* Fe14RuIr in Cmmm: r2SCAN site moments (Ru) 0.79 μB, site moments (Ir) 0.64 μB
* Am4CmN5 in I4/m: r2SCAN site moments (Am) 5.59 μB, site moments (Cm) 6.50 μB
* Cs2LiAmCl6 in Fm-3m: r²SCAN+rVV10 site moments (Am) 5.71 μB
* EuZnPH in P63mc: r2SCAN site moments (Eu) 6.64 μB, site moments (P) -0.03 μB
* BiMnFeAmO6 in P21: r²SCAN+U site moments (Mn) 2.74 μB, site moments (Fe) 3.33 μB, site moments (Am) -5.41 μB
* Sr2TcH6 in Fm-3m: r2SCAN site moments (Tc) 0.46 μB
* RhPd2Cu in P4/mmm: r2SCAN site moments (Rh) 1.18 μB, site moments (Pd) 0.34 μB, site moments (Cu) 0.05 μB
* PdPt3Ag2 in P-3m1: r2SCAN site moments (Pd) 0.41 μB